| Formula | Space group | Case | Method | Result |
|---|---|---|---|---|
| Si2CN4 (silicon carbodiimide nitride) | Aea2 | Nb atom occupying a C lattice site (Nb_C) | DFT-r2SCAN | distance between Nb and its nearest neighbor N in the +2 charge state 1.77 Å; magnitude of the Nb displacement from its lattice site for defect charge +2 2.00 Å; distance between Nb and its nearest neighbor N in the +1 charge state 1.78 Å; magnitude of the Nb displacement from its lattice site for defect charge +1 1.20 Å; distance between Nb and its nearest neighbor N in the 0 charge state 1.81 Å; magnitude of the Nb displacement from its lattice site for defect charge 0 1.22 Å |
| wurtzite InN | P63mc | Nb on In's site | DFT-HSE06 | distance between Nb and its nearest neighbor N in the +2 charge state 1.95 Å; magnitude of the Nb displacement from its lattice site for defect charge +2 0.01 Å |